DFT results

## PbIBr2 (C2/m, no. 12)
rev-vdW-DF2 results
enthalpy of formation: -0.6 eV atom⁻¹

## VIn3O6 (R3, no. 146), no spin
r2SCAN meta-GGA results
remark: doubtful: it includes the strain energy of another functional's geometry
energy relative to the solution obtained from ferromagnetic initial spins: 1237 meV per V atom

## VNi7 (P-6m2)
rVV10 results
remark: doubtful: the average over energy may be far from the value at the Fermi level itself, and can even change the other way
average DOS within approximately ±0.2 eV of the Fermi level: 1.571 states/eV per atom

## Fe2NiB (I-4, no. 82), +3% uniaxial strain along [100]
HSE06 hybrid DFT results
magnetic moment: 1.6 μB per atom